At the rev-vdW-DF2 level, the reaction SiCl2CH2CHCH2* → CH2CHCH2* + SiCl2* on Co/Si-terminated CoSi2(110) shows a C–Si distance in the transition state, breaking bond of 2.74 Å, a TS imaginary mode frequency with a frozen slab (absolute value) of 44 cm-1, a transition-state net Bader charge of the adsorbate of -1.27 e and a ΔE_ZPE‡ for the forward reaction of -0.04 eV.